Simulation summary

PBEsol run on (101)-oriented alpha-cristobalite SiO₂ with 4.9 Q3 Si-OH surface sites per nm², band of the O-H stretch of hydrogen-bonded OH bonded to Si (one mode per cell) at the reacting site after the step O-Mo(NMe2)3* → O-MoH(NMe2)2* + MeN=CH2 (earlier: Mo(NMe2)4 binds at O-H and loses NMe2 as HNMe2), 1.6 nm² supercell (remark: the product may have lower forms) finished: mean internuclear distance r of the bonds taking part in the stretch = 0.995 angstrom